r2SCAN on r2SCAN+rVV10 geometries run on bare amorphous Al2O3, surface Al atom (bonded to 3 O, and to S of the adsorbate; level with the adsorbate-free surface's top heavy atom) beside reacted H2S (split into SH (on Al) and H (on O)), coverage 0.90 per nm² (remark: one small patch, and a learned potential made the glass; other products may be lower) finished: initial-state Bader charge of Al (no core hole) = 2.44 e, q_Bader(Al) with the core hole (hole charge included) = 2.74 e
ωB97M-V/SMD//B3LYP-D4 run on Si–Si bond cleavage in the silicon cluster model SiH2(SiH3)-SiH3 by HF with HCl in aqueous solution, reactants plus 3 explicit H2O, preformed etchant complex conc. 1 M, direct non-adduct route (remark: this method missed its lab check) finished: activation free energy with respect to the isolated reactants at 25 °C (Si–Si scission with Si–F formation and 3 H transfers) = 132.5 kJ/mol, ΔGPC relative to isolated reactants (T = 25 °C) = -62.4 kJ/mol
r2SCAN+rVV10 run on isolated slab of 2 cation layers cleaved from bulk brookite TiO2 parallel to (100), Miller indices referred to a 9.2 × 5.4 × 5.1 Å cell, clean surface (remark: not checked against measurements; the film left that phase as it relaxed, and what it became depends on the search) finished: mean interplanar spacing of cation planes 1 and 2 over both film surfaces, indexed from each surface inwards = 1.946 Å
binary-encounter-Bethe (BEB) theory on Hartree-Fock orbitals with an ωB97M-V threshold run on gaseous ReMe3, name: trimethylrhenium (remark: not checked against measurements; Hartree-Fock's electronic state may differ from DFT's) finished: ⟨σ_ion v⟩ for Maxwellian electrons at kT_e = 2 eV = 9.1e-16 m³/s, ⟨σ_ion v⟩ for Maxwellian electrons at kT_e = 3 eV = 5e-15 m³/s, ⟨σ_ion v⟩ for Maxwellian electrons at kT_e = 5 eV = 2.6e-14 m³/s, ⟨σ_ion v⟩ for Maxwellian electrons at kT_e = 10 eV = 1.2e-13 m³/s
r2SCAN+rVV10 run on (101)-oriented α-cristobalite SiO2 with 4.9 single surface silanol groups per square nanometer, etch step (*O)SiF3 + H2(g) → *OH + SiHF3(g) (H2 breaking the last Si-O back bond; once the site has reacted with 2 HF), A_cell = 1.63 nm² finished: vacuum-aligned highest occupied level of the product slab, free of gaseous products = -8.35 eV, bottom of the slab's unoccupied states relative to vacuum at the end of the step, with any evolved gas removed = -1.64 eV, outward dipole difference per cell, μ_final − μ_initial, between the surfaces after and before the step, with any gaseous product desorbed = -0.08 e Å
LAK ΔSCF on r2SCAN geometries run on amorphous phase of In-Ga-Zn-O with 1:3:6 cation stoichiometry, O atom (neighbours Zn at 1.86 Å (which has 3 O), Zn at 2.00 Å (4 O), Zn at 2.03 Å (4 O), In at 2.17 Å (5 O); 2.91 Å from the defect) at an O vacancy holding one H (charge +1; as H on metal; the missing O was bonded to 1 In and 2 Zn; nearest metals Zn at 1.9 Å, In at 2.1 Å, Zn at 2.4 Å, Zn at 3.0 Å and Zn at 3.0 Å) (remark: not checked against measurements; a learned potential made the glass; without the cell's charged background, about 0.2 eV higher per unit of positive charge) finished: EB(O 1s) − ⟨EB(O 1s, defect-free film)⟩ = 0.60 eV
PBEsol ΔSCF on r2SCAN+rVV10 geometries run on bare RuAl(110), Al atom (bonded to 3 Cl, and to 2 Ru and Al of the surface) of intact adsorbed AlCl3, coverage 1.00 per nm² (remark: its lab check passed, but had no case like this; its calibration, in a metal, may not carry over; at best metastable, as a reacted form is lower) finished: BE(Al 2p3/2) relative to the Fermi edge with single-line experimental calibration = 73.79 eV
r²SCAN run on hafnium(III) nitride (space group Fm-3m), (001)[110] shear loading, all other σij = 0 finished: ΔV/V0 at shear strain γ = 21% = 0.5 %, ΔV/V0 at shear strain γ = 24.5% = 0.9 %, ΔV/V0 at shear strain γ = 28% = 1.6 %, ΔV/V0 at shear strain γ = 31.5% = 2.8 %